monoclinic hafnium(IV) oxide, Mg substitutional on Hf paired with a N substitutional on O, lowest formation energy configuration for each q by DD-r2SCAN (remark: not checked against measurements) => relaxation volume (charge 0) 1.7 Å³
4H-carborundum (No. 186), Co in an interstitial position, lowest formation energy configuration for each q by r²SCAN (remark: not checked against measurements) => relaxation volume (charge +1, Fermi level at the valence band top) 8.0 Å³, relaxation volume (charge +1, Fermi level at the conduction band bottom) 8.4 Å³, slope of the formation energy with tensile biaxial strain in the (001) plane (charge +1, Fermi level at the valence band top) -278 meV/%, slope of the formation energy with tensile strain under uniaxial stress along [100] (charge +1, Fermi level at the valence band top) -111 meV/%
diamond cubic elemental silicon, substitutional Ag atom, lowest formation energy configuration for each q by r²SCAN => relaxation volume (charge -2, Fermi level at the valence band top) 4.0 Å³, relaxation volume (charge -2, Fermi level at the conduction band bottom) 9.6 Å³, slope of the formation energy with tensile biaxial strain in the (001) plane (charge -2, Fermi level at the valence band top, minimum over orientations) -106 meV/%, slope of the formation energy with tensile biaxial strain in the (001) plane (charge -2, Fermi level at the valence band top, maximum over orientations) 7 meV/%, slope of the formation energy with tensile strain under uniaxial stress along [110] (charge -2, Fermi level at the valence band top, minimum over orientations) -50 meV/%, slope of the formation energy with tensile strain under uniaxial stress along [110] (charge -2, Fermi level at the valence band top, maximum over orientations) 3 meV/%